1. Sr2MgAg3Al4 (P-4m2, no. 115): r²SCAN mean Bader basin volume V_Bader of Sr 19.8 Å^3, mean Bader basin volume V_Bader of Mg 8.2 Å^3, mean Bader basin volume V_Bader of Ag 31.9 Å^3, mean Bader basin volume V_Bader of Al 20.7 Å^3